{"formula": "In1 Sb2 Se1", "case": "atomically thin sheet, bilayer, parallel stacking, Sb over Se", "xc": "LDA", "remark": "doubtful", "work function φ [eV]": 5.3}